Within r²SCAN, LuYAl2O6 in P4/mmm (on the lattice of LaYAl2O6) is found to have a harmonic mean of the directional hole effective masses of 0.781 m0.
InGaN2 in P-4m2 (-3% biaxial strain in the (001) plane) was studied in r²SCAN, where its atomic volume equals 13 A^3/atom.
TlCN2 in P63/mmc was studied in GGA-PBEsol (remark: doubtful), where its density of states within about 0.2 eV of the Fermi energy equals 0.236 states/eV per atom.
BaCr2Nb2O9 in Cmc21 was studied in PBE+U, where its atomic volume equals 14 A^3/atom.
PbGeS2 in Pmc21 was studied in rev-vdW-DF2 (remark: doubtful), where its harmonic mean of the directional hole effective masses equals 0.764 m0.
Ag5CuSn2 in Pm was studied in GGA-PBEsol, where its heat of formation equals 0.0 eV atom⁻¹.
Within PBE+U, tausonite (SrTiO3) (+1.6% uniaxial strain along [111], other dimensions held) is found to have a strain energy E_s of 3.021 meV atom⁻¹ and a uniaxial stress σ (positive in tension) of 4.828 GPa.
Within MACE-MPA-0 (machine-learned potential), ZrNbO4 in P-4m2 (remark: without LO-TO splitting) is found to have a highest Γ-point phonon frequency of 566 1/cm.
NbMoN2 in P-6m2 was studied in PET-OMAD-S (machine-learned potential), where its bulk modulus K equals 315 GPa.
Ba2TiNbO6 in Fm-3m was studied in LDA, where its density of states within about 0.2 eV of the Fermi energy equals 0.203 states/eV per atom.
NaBrF6 in R-3 was studied in vdW-DF-C09 (remark: without LO-TO splitting), where its highest Γ-point phonon frequency equals 536 1/cm.
MgZnSn2O6 in Cm was studied in GGA-PBE, where its electron band mass equals 0.23 m0.